DFT results

Q: What does rev-vdW-DF2 give for Ru(CH<sub>3</sub>CH) on Ru(0001)?
A: The shortest bond from adsorbate Ru to surface Ru is 2.37 Å, the shortest bond from adsorbate C to surface Ru is 2.09 Å, the Ru-C bond length within the adsorbate is 2.01 Å, the longest C-H bond length within the adsorbate is 1.11 Å and the C-C bond length within the adsorbate is 1.51 Å.